## Ba3Rh7In2 (#166)
DFT (r2SCAN) results
5d-projected local density of states at the Fermi level per eV per barium atom: 0.14
4d-projected local density of states at the Fermi level per eV per rhodium atom: 0.48
5s-projected local density of states at the Fermi level per eV per indium atom: 0.027
5p-projected local density of states at the Fermi level per eV per indium atom: 0.13

## Rh2AuBi2 (P4/mbm)
DFT (r2SCAN) results
4d-projected local density of states at the Fermi level per eV per rhodium atom: 0.81
5d-projected local density of states at the Fermi level per eV per gold atom: 0.087
6s-projected local density of states at the Fermi level per eV per bismuth atom: 0.14
6p-projected local density of states at the Fermi level per eV per bismuth atom: 0.32

## WMn2Pt9 (#123)
DFT (r2SCAN) results
5d-projected local density of states at the Fermi level per eV per tungsten atom: 0.63
3d-projected local density of states at the Fermi level per eV per manganese atom: 0.090
5d-projected local density of states at the Fermi level per eV per platinum atom: 0.57

## Sn3Te3Se (P21/m)
r2SCAN+rVV10 results
5s-projected local density of states at the Fermi level per eV per tin atom: 0.20
5p-projected local density of states at the Fermi level per eV per tin atom: 0.12
5s-projected local density of states at the Fermi level per eV per tellurium atom: 0.009
5p-projected local density of states at the Fermi level per eV per tellurium atom: 0.47
4p-projected local density of states at the Fermi level per eV per selenium atom: 0.21

## Mg6Pd5Au (#65)
DFT (r2SCAN) results
4d-projected local density of states at the Fermi level per eV per palladium atom: 0.20
5d-projected local density of states at the Fermi level per eV per gold atom: 0.060

## Nb2Ru4Zn3 (#164)
DFT (r2SCAN) results
4d-projected local density of states at the Fermi level per eV per niobium atom: 0.29
4d-projected local density of states at the Fermi level per eV per ruthenium atom: 0.40
3d-projected local density of states at the Fermi level per eV per zinc atom: 0.014

## HgSn4Se8 (R-3m)
r2SCAN+rVV10 results
5d-projected local density of states at the Fermi level per eV per mercury atom: 0.014
5s-projected local density of states at the Fermi level per eV per tin atom: 0.23
5p-projected local density of states at the Fermi level per eV per tin atom: 0.039
4p-projected local density of states at the Fermi level per eV per selenium atom: 0.21

## CuAuAl2 (Pmm2)
DFT (r2SCAN) results
3d-projected local density of states at the Fermi level per eV per copper atom: 0.092
5d-projected local density of states at the Fermi level per eV per gold atom: 0.074
3p-projected local density of states at the Fermi level per eV per aluminum atom: 0.22

## Sc4GaTe (#62)
DFT (r2SCAN) results
3d-projected local density of states at the Fermi level per eV per scandium atom: 0.77
4s-projected local density of states at the Fermi level per eV per gallium atom: 0.012
4p-projected local density of states at the Fermi level per eV per gallium atom: 0.19
5s-projected local density of states at the Fermi level per eV per tellurium atom: 0.006
5p-projected local density of states at the Fermi level per eV per tellurium atom: 0.044

## ScHfRh2 (#123)
DFT (r2SCAN) results
3d-projected local density of states at the Fermi level per eV per scandium atom: 0.41
5d-projected local density of states at the Fermi level per eV per hafnium atom: 0.66
4d-projected local density of states at the Fermi level per eV per rhodium atom: 0.54

## Ca2Pd3ZnAs4 (P-4m2)
DFT (r2SCAN) results
3d-projected local density of states at the Fermi level per eV per calcium atom: 0.17
4d-projected local density of states at the Fermi level per eV per palladium atom: 0.37
3d-projected local density of states at the Fermi level per eV per zinc atom: 0.013
4s-projected local density of states at the Fermi level per eV per arsenic atom: 0.049
4p-projected local density of states at the Fermi level per eV per arsenic atom: 0.46

## Co3PdGa4 (#47)
DFT (r2SCAN) results
3d-projected local density of states at the Fermi level per eV per cobalt atom: 0.42
4d-projected local density of states at the Fermi level per eV per palladium atom: 0.13
4s-projected local density of states at the Fermi level per eV per gallium atom: 0.025
4p-projected local density of states at the Fermi level per eV per gallium atom: 0.13

## CrPd12Au3 (#123)
DFT (r2SCAN) results
3d-projected local density of states at the Fermi level per eV per chromium atom: 1.72
4d-projected local density of states at the Fermi level per eV per palladium atom: 1.43
5d-projected local density of states at the Fermi level per eV per gold atom: 0.27

## ZrCu4Al2 (#11)
DFT (r2SCAN) results
4d-projected local density of states at the Fermi level per eV per zirconium atom: 1.13
3d-projected local density of states at the Fermi level per eV per copper atom: 0.11
3p-projected local density of states at the Fermi level per eV per aluminum atom: 0.37

## CuAu4ZnAl2 (#166)
DFT (r2SCAN) results
3d-projected local density of states at the Fermi level per eV per copper atom: 0.078
5d-projected local density of states at the Fermi level per eV per gold atom: 0.062
3d-projected local density of states at the Fermi level per eV per zinc atom: 0.006
3p-projected local density of states at the Fermi level per eV per aluminum atom: 0.31

## Ca2Cu4In3 (Cmce)
DFT (r2SCAN) results
3d-projected local density of states at the Fermi level per eV per calcium atom: 0.36
3d-projected local density of states at the Fermi level per eV per copper atom: 0.090
5s-projected local density of states at the Fermi level per eV per indium atom: 0.052
5p-projected local density of states at the Fermi level per eV per indium atom: 0.54

## CaPdSb2 (Cmcm)
r2SCAN+rVV10 results
3d-projected local density of states at the Fermi level per eV per calcium atom: 0.18
4d-projected local density of states at the Fermi level per eV per palladium atom: 0.27
5s-projected local density of states at the Fermi level per eV per antimony atom: 0.046
5p-projected local density of states at the Fermi level per eV per antimony atom: 0.37

## GdAuAs2 (Pnma)
DFT (r2SCAN) results
5d-projected local density of states at the Fermi level per eV per gadolinium atom: 0.073
4f-projected local density of states at the Fermi level per eV per gadolinium atom: 0.021
5d-projected local density of states at the Fermi level per eV per gold atom: 0.033
4s-projected local density of states at the Fermi level per eV per arsenic atom: 0.010
4p-projected local density of states at the Fermi level per eV per arsenic atom: 0.12

## CrFeCo14 (#123)
DFT (r2SCAN) results
3d-projected local density of states at the Fermi level per eV per chromium atom: 0.86
3d-projected local density of states at the Fermi level per eV per iron atom: 0.52
3d-projected local density of states at the Fermi level per eV per cobalt atom: 0.55

## BaMgSn6 (#123)
DFT (r2SCAN) results
5d-projected local density of states at the Fermi level per eV per barium atom: 0.47
5s-projected local density of states at the Fermi level per eV per tin atom: 0.096
5p-projected local density of states at the Fermi level per eV per tin atom: 0.50

## Hf6Zr3N (#36)
DFT (r2SCAN) results
5d-projected local density of states at the Fermi level per eV per hafnium atom: 0.60
4d-projected local density of states at the Fermi level per eV per zirconium atom: 0.64
2p-projected local density of states at the Fermi level per eV per nitrogen atom: 0.043

## ZrNi6Al (#123)
DFT (r2SCAN) results
4d-projected local density of states at the Fermi level per eV per zirconium atom: 0.12
3d-projected local density of states at the Fermi level per eV per nickel atom: 0.61
3p-projected local density of states at the Fermi level per eV per aluminum atom: 0.072

## HfZrTiNi3PdAs4 (#6)
DFT (r2SCAN) results
5d-projected local density of states at the Fermi level per eV per hafnium atom: 0.17
4d-projected local density of states at the Fermi level per eV per zirconium atom: 0.19
3d-projected local density of states at the Fermi level per eV per titanium atom: 0.40
3d-projected local density of states at the Fermi level per eV per nickel atom: 0.15
4d-projected local density of states at the Fermi level per eV per palladium atom: 0.057
4s-projected local density of states at the Fermi level per eV per arsenic atom: 0.004

## MgRhAl4 (#51)
DFT (r2SCAN) results
4d-projected local density of states at the Fermi level per eV per rhodium atom: 0.23
3p-projected local density of states at the Fermi level per eV per aluminum atom: 0.19